the Fe-Pt-Ga compound FePt2Ga (I4/mmm, #139) was studied in PBEsol, where its longitudinal acoustic velocity (polycrystalline average) equals 4.512 km/s, its transverse elastic wave velocity in the polycrystal equals 2.153 km/s and its θD from the mean sound velocity equals 299.6 K.
HfNb2Pd15Si3 (Cmmm) was studied in PET-OMAD-S (machine-learned potential), where its bulk modulus B equals 189 GPa.
NbVW2O10 (C2) was studied in WC, where its N(E) within ~0.4 eV of EF equals 0.235 states/eV per atom, its degree of spin polarisation around EF equals 75.78 % and its largest single-site spin moment (m_max) equals 1.447 μB.
Within DD-r2SCANH, a neutral Bi vacancy in NiBiAsO5 (P-1, #2) (supercell size: 32 atoms) (remark: doubtful) is found to have a theoretical widest band gap in the vicinity of the Fermi level of 1.637 eV.
the iron antimonide Fe5Sb4 (I4/m, #87) was studied in PET-OMat-S (machine-learned potential) (remark: without LO-TO splitting), where its highest-frequency Γ mode without LO–TO splitting equals 237 cm-1.
Within r²SCAN, the (10-10) Zn3S2Te surface (P63mc, #186) (film 6.8 angstroms in thickness) is found to have a valence band maximum below the vacuum level of 4.82 eV.
Within WC, a S-on-F substitution in lanthanum indium fluoride LaInF6 (Fm-3m, #225) (sublattice concentration 1/24) (remark: doubtful: it includes the strain energy of another functional's geometry) is found to have a ΔE_sub of 4.78 eV.
Within r²SCAN, a Lu-on-Cd substitution in chalcopyrite CdGeAs2 (I-42d, #122) (sublattice concentration 1/8) is found to have a lattice parameter along the a axis of 6.031 Å, a c of 11.34 Å, an average bond length at the dopant site (4 nearest neighbors) of 2.726 Å and a volume change per atom of 1.854 %.
K2PbSnGeSe4 (Cm) was studied in PBEsol (remark: doubtful), where its effective mass of electrons equals 0.44 m0.
A (11-20)-oriented surface of Y-Cu-Zn-Ga compound Y4CuZn2Ga (R-3m, #166) (film 9.9 angstroms in thickness) was studied in HSE03 (remark: doubtful: it includes the strain energy of another functional's geometry), where its surface formation energy equals 1.12 J/m2.
Within PBEsol, a F-on-O substitution (site 4 of 12) in BaPdI4O12 (P1, #1) (4.17% F doping) is found to have a total magnetic moment per cell of 1 μB.
the yttrium platinum silver germanide Y2Pt3AgGe4 (P-4m2, #115) was studied in rMS-RPBEl, where its N(E) within ~0.4 eV of EF equals 0.411 states/eV per atom.